Formula; Case; Method; Δz_frag at t = 14.19 fs [Å]; Δz_frag at t = 26.15 fs [Å]; Δz_frag at t = 41.77 fs [Å]; Δz_frag at t = 59.04 fs [Å]; Δz_frag at t = 77.04 fs [Å]; Δz_frag at t = 101.03 fs [Å]
S-substituted reconstructed clean monoclinic HfO₂(001), with 2.8 S per nm² on O sites; recoil ejection of HfS from the surface, kick along the outward normal to the group HfS as a whole with ligands that it shared with its neighbours, which has 4 Hf-O, 1 Hf-S and 1 S-Hf bonds to the surface and whose Hf lies 1.16 Å below the highest atom, 1.06 nm² cell at 0 K, one trajectory after a recoil of 18.43 eV, the departing fragment being the kicked atoms with any ligands that hung on them, less any that have broken away; r2SCAN molecular dynamics; 0.57; 1.01; 1.53; 2.03; 2.51; 3.05